First-principles data

P-type carriers in GaO4Ta [C2/m] was studied in r2SCAN + SOC (remark: The holes are so heavy that they may hop rather than move in bands, which the calculation assumes), where its Seebeck coefficient at 300 K and a carrier concentration of 1e+18 cm⁻³ equals 815 uV/K, its Seebeck coefficient at 300 K and a carrier concentration of 1e+19 cm⁻³ equals 617 uV/K, its Seebeck coefficient at 300 K and a carrier concentration of 1e+20 cm⁻³ equals 419 uV/K and its Seebeck coefficient at 300 K and a carrier concentration of 1e+21 cm⁻³ equals 220 uV/K.

Within r2SCAN + SOC, electrons in RbSH [P21/m] is found to have a Seebeck coefficient at 300 K and a carrier concentration of 1e+18 cm⁻³ of -379 uV/K, a Seebeck coefficient at 300 K and a carrier concentration of 1e+19 cm⁻³ of -191 uV/K and a Seebeck coefficient at 300 K and a carrier concentration of 1e+20 cm⁻³ of -58 uV/K.

Within HSE06 + SOC, p-type carriers in AgHfO5V [C2/c] (remark: The holes are so heavy that they may hop rather than move in bands, which the calculation assumes) is found to have a Seebeck coefficient at 300 K and a carrier concentration of 1e+18 cm⁻³ of 754 uV/K, a Seebeck coefficient at 300 K and a carrier concentration of 1e+19 cm⁻³ of 556 uV/K, a Seebeck coefficient at 300 K and a carrier concentration of 1e+20 cm⁻³ of 358 uV/K and a Seebeck coefficient at 300 K and a carrier concentration of 1e+21 cm⁻³ of 160 uV/K.

Conduction electrons in double perovskite La2MgO6Ti was studied in r2SCAN + SOC, where its Seebeck coefficient at 300 K and a carrier concentration of 1e+18 cm⁻³ equals -641 uV/K, its Seebeck coefficient at 300 K and a carrier concentration of 1e+19 cm⁻³ equals -444 uV/K, its Seebeck coefficient at 300 K and a carrier concentration of 1e+20 cm⁻³ equals -258 uV/K and its Seebeck coefficient at 300 K and a carrier concentration of 1e+21 cm⁻³ equals -130 uV/K.

P-type carriers in S3Zr [Cmcm] was studied in HSE06 + SOC, where its Seebeck coefficient at 300 K and a carrier concentration of 1e+18 cm⁻³ equals 559 uV/K, its Seebeck coefficient at 300 K and a carrier concentration of 1e+19 cm⁻³ equals 364 uV/K, its Seebeck coefficient at 300 K and a carrier concentration of 1e+20 cm⁻³ equals 190 uV/K and its Seebeck coefficient at 300 K and a carrier concentration of 1e+21 cm⁻³ equals 92 uV/K.

Within HSE06 + SOC, p-type carriers in AlCu2GaSe4 [I-4] is found to have a Seebeck coefficient at 300 K and a carrier concentration of 1e+18 cm⁻³ of 471 uV/K, a Seebeck coefficient at 300 K and a carrier concentration of 1e+19 cm⁻³ of 285 uV/K, a Seebeck coefficient at 300 K and a carrier concentration of 1e+20 cm⁻³ of 146 uV/K and a Seebeck coefficient at 300 K and a carrier concentration of 1e+21 cm⁻³ of 61 uV/K.

Within r2SCAN + SOC, conduction electrons in Ag2CdSe2SnTe2 [Fmm2] (remark: The undoped crystal's own electrons and holes change the coefficient by 10 μV/K or more up to 10¹⁸ per cm³ at 300 K, up to 10¹⁹ at 600 K and up to 10¹⁹ at 900 K, and the second set's often at heavier doping and lower temperature too. Those values hang on the gap, and on giving electrons and holes the same relaxation time. r2SCAN usually makes a gap too narrow. HSE06 gives these bands a gap of 0.35 eV) is found to have a Seebeck coefficient at 300 K and a carrier concentration of 1e+18 cm⁻³ of -74 uV/K, a Seebeck coefficient at 300 K and a carrier concentration of 1e+19 cm⁻³ of -62 uV/K and a Seebeck coefficient at 300 K and a carrier concentration of 1e+20 cm⁻³ of -43 uV/K.

P-type carriers in spinel CdIn2O4 [Fd-3m] was studied in r2SCAN + SOC (remark: The undoped crystal's own electrons and holes change the coefficient by 10 μV/K or more up to 10¹⁸ per cm³ at 900 K, and the second set's often at heavier doping and lower temperature too. Those values hang on the gap, and on giving electrons and holes the same relaxation time. r2SCAN usually makes a gap too narrow. HSE06 gives these bands a gap of 2.53 eV; The holes are so heavy that they may hop rather than move in bands, which the calculation assumes), where its Seebeck coefficient at 300 K and a carrier concentration of 1e+18 cm⁻³ equals 848 uV/K, its Seebeck coefficient at 300 K and a carrier concentration of 1e+19 cm⁻³ equals 650 uV/K, its Seebeck coefficient at 300 K and a carrier concentration of 1e+20 cm⁻³ equals 452 uV/K and its Seebeck coefficient at 300 K and a carrier concentration of 1e+21 cm⁻³ equals 251 uV/K.

Within HSE06 + SOC, conduction electrons in Au2K2S4Sn [P-1] is found to have a Seebeck coefficient at 300 K and a carrier concentration of 1e+18 cm⁻³ of -398 uV/K, a Seebeck coefficient at 300 K and a carrier concentration of 1e+19 cm⁻³ of -209 uV/K, a Seebeck coefficient at 300 K and a carrier concentration of 1e+20 cm⁻³ of -67 uV/K and a Seebeck coefficient at 300 K and a carrier concentration of 1e+21 cm⁻³ of -38 uV/K.

Within HSE06 + SOC, conduction electrons in Au2BaGeS2Se2 [C2] is found to have a Seebeck coefficient at 300 K and a carrier concentration of 1e+18 cm⁻³ of -431 uV/K, a Seebeck coefficient at 300 K and a carrier concentration of 1e+19 cm⁻³ of -238 uV/K, a Seebeck coefficient at 300 K and a carrier concentration of 1e+20 cm⁻³ of -84 uV/K and a Seebeck coefficient at 300 K and a carrier concentration of 1e+21 cm⁻³ of -34 uV/K.

Within r2SCAN + SOC, conduction electrons in cubic O2Zr [Fm-3m] is found to have a Seebeck coefficient at 300 K and a carrier concentration of 1e+18 cm⁻³ of -560 uV/K, a Seebeck coefficient at 300 K and a carrier concentration of 1e+19 cm⁻³ of -363 uV/K, a Seebeck coefficient at 300 K and a carrier concentration of 1e+20 cm⁻³ of -175 uV/K and a Seebeck coefficient at 300 K and a carrier concentration of 1e+21 cm⁻³ of -54 uV/K.

Conduction electrons in Pt3Rb2S4 [Fmmm] was studied in r2SCAN + SOC, where its Seebeck coefficient at 300 K and a carrier concentration of 1e+18 cm⁻³ equals -601 uV/K, its Seebeck coefficient at 300 K and a carrier concentration of 1e+19 cm⁻³ equals -404 uV/K, its Seebeck coefficient at 300 K and a carrier concentration of 1e+20 cm⁻³ equals -220 uV/K and its Seebeck coefficient at 300 K and a carrier concentration of 1e+21 cm⁻³ equals -84 uV/K.